Ge(110) with a single hydrogen atom chemisorbed on each first-layer germanium atom, etch step (*Ge)(*GeH)2GeH → the surface without it + GeH2(g) (GeH2 leaving, with its neighbour's H), simulation box with 1.36 nm² in-plane area
functional: r2SCAN+rVV10
remark: this method missed its lab check on barriers; for the first to leave a perfect terrace; the products lie above the transition state; the saddle covers only part of the step
kinetic barrier: 2.63 eV
overall activation barrier including desorption (largest uphill energy difference from any state to a later one): 4.84 eV

non-crystalline SiO2 with 4.1 F atoms per square nanometre, etch step (*O)3SiF + Cl2(g) → (*O)2SiClF + *OCl (Cl2 breaking the Si-O back bond), one Si at the site coordinated before the step to F at 1.56 Å and O at 1.61, 1.62 and 1.63 Å, 1.45 nm² simulation cell
functional: r2SCAN+rVV10
remark: this method missed its lab check on barriers; a lower path may exist; a spin crossing wasn't calculated; one patch of a glass that a learned potential made; one site of one small amorphous model; the surface is metastable, as it has a lower form
activation energy from the adsorbed state: 3.35 eV
transition-state energy relative to the separated reactants: 2.98 eV
E_b,rev: 2.70 eV
overall energy barrier (largest energy rise from any state to any later state): 3.35 eV

clean (110) surface of GaP, reaction GaCl3(g) → GaCl2* + Cl* (dissociative adsorption; GaCl2 goes to the P atom and Cl to the Ga atom) at two bonded surface atoms (bare Ga and bare P), simulation box cross-sectional area: 1.25 nm2
functional: RPBE//r2SCAN+rVV10
remark: r2SCAN+rVV10 missed its lab check on barriers
activation energy from the adsorbed state: 0.61 eV
transition-state energy relative to the separated reactants: -0.51 eV
E_a (reverse): -0.08 eV
overall activation energy (maximum energy increase from any state to any later state): 0.69 eV

hydroxylated anatase TiO2(001), with 4.7 terminal OH per nm², reaction O-H* + TiCp(NMe2)3 → O-Ti(NMe2)3* + CpH (first ligand exchange), 1.28 nm² cell
functional: RPBE//r2SCAN+rVV10
remark: r2SCAN+rVV10 missed its lab check on barriers; a barrierless path may exist; a lower path may exist; charge probably enters the slab's conduction band, so it's sensitive to the k-mesh and method
activation energy from the adsorbed state: 1.47 eV
overall barrier height, largest energy difference between any state and a later, higher one, counting desorption: 1.83 eV

Si(110) with a single hydrogen atom chemisorbed on each first-layer silicon atom, etch step (*Si)(*SiH)Si(OH)2 + HF(g) → (*SiH)SiF(OH)2 + *SiH (HF breaking the Si-Si back bond; once the site has reacted with 1 H2O), simulation box with 1.25 nm² in-plane area
functional: HSE06-D3(BJ)//r2SCAN+rVV10 with a CCSD(T) cluster correction
remark: r2SCAN+rVV10 missed its lab check on barriers
activation energy from the adsorbed state: 1.79 eV
transition-state energy relative to the separated reactants: 1.32 eV
E_a (reverse): 3.37 eV

F-terminated m-ZrO2(-111) (18.0 F nm⁻²), ligand transfer F* + BCl3 → Cl* + BFCl2, which hands Cl to a top Zr atom (originally bonded to 5 F and 3 O; already with 1 Cl in place of as many F), periodic surface cell, 1.33 nm² in area
functional: r2SCAN+rVV10
remark: this method missed its lab check on barriers; a lower path may exist; a surface atom is also pulled from its site; the starting surface has a lower form; the surface is metastable, as it has a lower form
activation energy from the adsorbed state: 0.93 eV
transition-state energy relative to the separated reactants: 0.49 eV
reverse activation energy from the adsorbed products: 0.59 eV
maximum energy climb along the path through desorption, from any state to a later one: 0.93 eV

(100) surface of LiF, ligand transfer F* + Si(CH3)4 → CH3* + SiF(CH3)3, which hands CH3 to a top Li atom (originally bonded to 5 F), periodic surface cell, 1.18 nm² in area
functional: rev-vdW-DF2//r2SCAN+rVV10
remark: r2SCAN+rVV10 missed its lab check on barriers; a lower path may exist
activation energy from the adsorbed state: 2.93 eV
transition-state energy relative to the separated reactants: 2.69 eV
reverse activation energy from the adsorbed products: 0.03 eV

(0001) surface of LaF3, ligand transfer F* + SiHCl3 → Cl* + SiHFCl2, which hands Cl to a top La atom (originally bonded to 9 F), periodic surface cell, 1.33 nm² in area
functional: ωB97M-V//r2SCAN+rVV10
remark: r2SCAN+rVV10 missed its lab check on barriers; a higher saddle may lie on the way; other bonds change too
activation energy from the adsorbed state: 0.20 eV
transition-state energy relative to the separated reactants: -0.61 eV
reverse activation energy from the adsorbed products: 0.64 eV